Calculated properties

crystal; space group; method; volume [Å³/atom]
Sc4GeS3; Cmmm, orthorhombic; r2SCAN; 18.6
Ca4Au5Ge3; P-6m2, hexagonal; r2SCAN; 21.7
Nb2Pd; I4/mmm, tetragonal; r2SCAN; 17.2
stannite CuZn2GaSe4; I-42m; r2SCAN; 22.2
K2NaVOF5; I4mm, tetragonal; r2SCAN+U; 14.1
PdAg; Pm-3m, cubic; r2SCAN; 16.1
HfSb; P63/mmc; r2SCAN; 24.3
FeCo4Ni8; I4/m, tetragonal; r2SCAN; 10.7